r2SCAN meta-GGA gives Zr8ZnSn2 (C2/m) a net μ_spin (SOC) of 1.05 μB per formula unit.
r2SCAN meta-GGA gives Cs2Pu3O6 (C2/m) a net μ_spin (SOC) of 13.55 μB per formula unit.